| Formula | Space group | Case | Functional | Result |
|---|---|---|---|---|
| K6Pb2O5 | P-1 | (203) surface, ending in PbO over K12Pb2O8 | r2SCAN meta-GGA | outward relaxation of surface Pb atoms relative to the slab center 0.26 Å; outward relaxation of surface O atoms relative to the slab center -0.18 Å |
| ZnBeS2 | Pna21 | (010) surface, ending in S over ZnBe | r2SCAN meta-GGA | outward relaxation of surface S atoms relative to the slab center 0.09 Å |
| Ti<sub>2</sub>Ag<sub>2</sub>P<sub>2</sub>S<sub>11</sub>(001) surface | Pnma, orthorhombic | terminated by 3 S, with 2 Ti beneath | r²SCAN+rVV10 | outward relaxation of surface S atoms relative to the slab center 0.00 Å |
| Hf<sub>2</sub>ON<sub>2</sub>(100) surface | I4/mmm, tetragonal | Hf<sub>2</sub>ON<sub>2</sub>-terminated, with Hf<sub>2</sub>ON<sub>2</sub> beneath | r2SCAN meta-GGA | outward relaxation of surface Hf atoms relative to the slab center -0.10 Å; outward relaxation of surface N atoms relative to the slab center 0.00 Å; outward relaxation of surface O atoms relative to the slab center -0.06 Å |
| spinel Rh<sub>2</sub>MgO<sub>4</sub>(110) surface | - | terminated by a half-occupied layer of O, with a half-occupied layer of Rh, a half-occupied layer of O and MgRhO<sub>2</sub> beneath | r2SCAN meta-GGA | outward relaxation of surface O atoms relative to the slab center -0.06 Å |
| AlHo<sub>2</sub>(001) surface | Pnma, orthorhombic | Ho-terminated, with Al beneath | r2SCAN meta-GGA | outward relaxation of surface Ho atoms relative to the slab center -0.15 Å |
| La3NiAlS7 | P63 | (10-10) surface, ending in half a plane of Ni over S | r2SCAN meta-GGA | outward relaxation of surface Ni atoms relative to the slab center -0.63 Å |
| Cu<sub>2</sub>Y(101) surface | Imma, orthorhombic | terminated by 2 Cu, with Y beneath | r2SCAN meta-GGA | outward relaxation of surface Cu atoms relative to the slab center -0.09 Å |